Q: What does r2SCAN ΔSCF on r2SCAN+rVV10 geometries give for a surface Zn atom (bonded to 3 O, and to N of the adsorbate; 1.2 Å below the adsorbate-free surface's top heavy atom; one of 2 alike) beside intact adsorbed SiMe2(NMe2)2 on hydroxylated wurtzite ZnO(0001), with 5.6 bridging OH per nm² (coverage 0.92 per nm²) (remark: its lab check passed, but had no case like this; the slab has an unscreened polarization field; the slab's own field lowers the top's lines by roughly 0.2 eV against the substrate's; its calibration, in a metal, may not carry over; a bond of the surface opens)?
A: The E_B(Zn 2p3/2) (adsorbate-free surface E_vac = 0, calibrated to one experimental line) is 1024.28 eV.